DFT results

PET-MAD-S 1.6 (machine-learned potential) run on AlAg₂ (010) surface in Cm, 4.4 Å thick film finished: γ_surf = 1.2 J/m²
r2SCAN+D3(BJ) run on Zr₂HfSTe₅ in Cm finished: heat of formation = -1.2 eV/atom
DFT (LDA) run on Al₃InAs₃Sb in Cm (remark: doubtful: it includes the strain energy of another functional's geometry) finished: heat of formation = -0.3 eV/atom
hybrid DFT (HSE06) run on Mo₂CSi (112̄0) surface in P6̄m2, 8.9 Å thick film finished: work function Φ = 4.2 eV
r2SCAN+D3(BJ) run on VW₃S₄Te₄ in P3m1, arsenic substituting for tellurium (As(Te)) (site 2 of 4), sublattice concentration 1/16 finished: a = 3.325 Å, unit-cell parameter c = 26.50 Å, average bond length at the dopant site (3 nearest neighbors) = 2.482 Å, lattice volume change on a per-atom basis = -0.882 %
DFT (r2SCAN) run on ZnCuBa₂ in Amm2 finished: heat of formation = -0.1 eV/atom
hybrid DFT (HSE06) run on Pd5Sn in C2/m, (100) surface, 12.4 Å film finished: average DOS within approximately ±0.2 eV of the Fermi level = 0.364 states/eV per atom
DFT-PBEsol run on Cu₃Zr (0001) surface in P6₃/mmc, 4.2 Å thick film finished: work function Φ = 4.2 eV
DFT-PBEsol run on NbTiC in R3m, silicon substituting for carbon (Si(C)) (site 2 of 2), sublattice concentration 1/8 (remark: doubtful: this method may have relaxed the cell to another structure than the given one) finished: average DOS within approximately ±0.4 eV of the Fermi level = 0.738 states/eV per atom
DFT-PBEsol run on Ni₄Pt₅Fe₄ in I4/m finished: single-crystal elastic constant C13 = 190.3 GPa, single-crystal elastic constant C33 = 288.5 GPa, single-crystal elastic constant C44 = 119.0 GPa, maximum site-projected spin moment = 2.899 μB, Hill-averaged Poisson ratio = 0.334, longitudinal sound speed in the polycrystalline material = 4.843 km s⁻¹
DFT (r2SCAN) run on Zr₂Hf₂P₃O in Cmmm finished: average volume per atom = 17 Å³ per atom
DFT (r2SCAN) run on HfCu2Al in P63/mmc, Sn substituting for Al, 1 in 8 finished: ΔE_sub = 0.5 eV